{"formula": "Al6AsSb5", "sg": "Cm, no. 8", "xc": "hybrid DFT (HSE06)", "lattice parameter along the a axis [Å]": 18.73, "b-axis length [Å]": 4.308, "unit cell dimension c [Å]": 8.620}
{"formula": "CeAu4Zn2", "sg": "I4/mmm, no. 139", "case": "Ni_{Au}, 1 in 16", "xc": "DFT (PBEsol)", "lattice parameter along the a axis [Å]": 6.857, "unit cell dimension c [Å]": 5.266, "⟨dNN⟩ (dopant site, 11-fold coordination) [Å]": 2.802, "relative change in volume per atom [%]": -1.573}
{"formula": "Na2ZnGe2S6", "sg": "Cc, no. 9", "case": "Hg_{Na} (6-fold site), 1 in 8", "xc": "DFT (r2SCAN)", "lattice parameter along the a axis [Å]": 7.370, "b-axis length [Å]": 12.35, "unit cell dimension c [Å]": 11.59, "⟨dNN⟩ (dopant site, 6-fold coordination) [Å]": 3.110, "relative change in volume per atom [%]": 0.839}
{"formula": "Pb6S5Se", "sg": "Pmmm, no. 47", "case": "As_{S} (site 3 of 3), 1 in 10", "xc": "DFT (r2SCAN)", "lattice parameter along the a axis [Å]": 4.224, "b-axis length [Å]": 6.010, "unit cell dimension c [Å]": 12.78, "⟨dNN⟩ (dopant site, 6-fold coordination) [Å]": 2.975, "relative change in volume per atom [%]": -0.357}
{"formula": "Pb2Bi2S3Po2", "sg": "P-3m1", "case": "Sb substituting for Po, 1 in 8", "xc": "r2SCAN+rVV10", "lattice parameter along the a axis [Å]": 4.260, "unit cell dimension c [Å]": 16.96, "⟨dNN⟩ (dopant site, 3-fold coordination) [Å]": 2.973, "relative change in volume per atom [%]": -0.977}
{"formula": "PbNbF6", "sg": "Fm-3m, no. 225", "xc": "DFT (r2SCAN)", "lattice parameter along the a axis [Å]": 8.874}
{"formula": "ZnGa2O4 spinel", "case": "As_{O}, 1 in 16", "xc": "DFT (r2SCAN)", "lattice parameter along the a axis [Å]": 8.490, "⟨dNN⟩ (dopant site, 4-fold coordination) [Å]": 2.349, "relative change in volume per atom [%]": 5.941}
{"formula": "Y2Pt2Pd4B", "sg": "I4/mmm, no. 139", "case": "Ti_{Y}, 12.5% Ti", "xc": "DFT (r2SCAN)", "lattice parameter along the a axis [Å]": 5.890, "unit cell dimension c [Å]": 8.310, "⟨dNN⟩ (dopant site, 12-fold coordination) [Å]": 2.851, "relative change in volume per atom [%]": -1.333}
{"formula": "Pt2Pd3Zn2", "sg": "C2/m, no. 12", "xc": "DFT (r2SCAN)", "lattice parameter along the a axis [Å]": 8.827, "b-axis length [Å]": 3.940, "unit cell dimension c [Å]": 5.883, "crystallographic density Dx [g/cc]": 13.69, "mean distance to the closest neighbouring atom [Å]": 2.628, "β angle of the conventional unit cell [deg]": 95.22}
{"formula": "YNi2In", "sg": "P6_3/mmc, no. 194", "xc": "DFT (r2SCAN)", "lattice parameter along the a axis [Å]": 4.365, "unit cell dimension c [Å]": 8.538}
{"formula": "Tl2ZrSe3", "sg": "P2_1/m, no. 11", "xc": "hybrid DFT (HSE06)", "lattice parameter along the a axis [Å]": 8.199, "b-axis length [Å]": 3.945, "unit cell dimension c [Å]": 10.97}
{"formula": "Bi3InTe6", "sg": "Cmc2_1, no. 36", "case": "Cd_{Bi} (site 1 of 2), 1 in 12", "xc": "DFT (r2SCAN)", "lattice parameter along the a axis [Å]": 12.50, "b-axis length [Å]": 15.88, "unit cell dimension c [Å]": 7.365, "⟨dNN⟩ (dopant site, 7-fold coordination) [Å]": 3.193, "relative change in volume per atom [%]": -0.054}
{"formula": "Ta2W2MoSi10", "sg": "Fmm2, no. 42", "case": "vanadium replacing Ta (site 1 of 2), 1 in 6", "xc": "DFT (r2SCAN)", "lattice parameter along the a axis [Å]": 4.566, "b-axis length [Å]": 7.908, "unit cell dimension c [Å]": 22.78, "⟨dNN⟩ (dopant site, 10-fold coordination) [Å]": 2.592, "relative change in volume per atom [%]": -0.869}
{"formula": "Ca2ScMoO6", "sg": "C2/m, no. 12", "xc": "DFT (r2SCAN)", "lattice parameter along the a axis [Å]": 9.523, "b-axis length [Å]": 5.608, "unit cell dimension c [Å]": 5.571}
{"formula": "GaSi3C3N", "sg": "Pm, no. 6", "case": "P_{C} (site 2 of 3), 1 in 12", "xc": "DFT (r2SCAN)", "lattice parameter along the a axis [Å]": 5.154, "b-axis length [Å]": 3.134, "unit cell dimension c [Å]": 5.411, "⟨dNN⟩ (dopant site, 4-fold coordination) [Å]": 2.177, "relative change in volume per atom [%]": 3.892}
{"formula": "Pt3PdS8", "sg": "R-3m, no. 166", "xc": "HSE06+D3", "lattice parameter along the a axis [Å]": 7.017, "unit cell dimension c [Å]": 16.61, "crystallographic density Dx [g/cc]": 6.667, "mean distance to the closest neighbouring atom [Å]": 2.367, "average interlayer spacing [Å]": 5.537}